Computed values

At the PBE+D3(BJ) level, AgPO2 in P4mm, #99 shows a density of states within about 0.2 eV of the Fermi level of 0.115 states/eV per atom.